1. TiN(100), initially bare, with N swapped for 3 F at 2.8 nm⁻², recoil ejection of TiF4 from the surface, 9.062 eV outward normal kick, whole TiF4 moiety with shared ligands, anchored by 1 Ti-N and 4 F-Ti bonds, Ti 0.20 Å below the highest atom, 0.71 nm² cell, 0 K, 1 trajectory: r²SCAN molecular dynamics magnetic moment summed over the atomic spheres of the TiF4 at 15.37 fs 0.70 Bohr magnetons, magnetic moment summed over the atomic spheres of the TiF4 at 32.11 fs 0.46 Bohr magnetons, magnetic moment summed over the atomic spheres of the TiF4 at 51.76 fs 0.32 Bohr magnetons, magnetic moment summed over the atomic spheres of the TiF4 at 74.22 fs 0.55 Bohr magnetons, magnetic moment summed over the atomic spheres of the TiF4 at 96.67 fs 0.44 Bohr magnetons, magnetic moment summed over the atomic spheres of the TiF4 at 120.72 fs 0.40 Bohr magnetons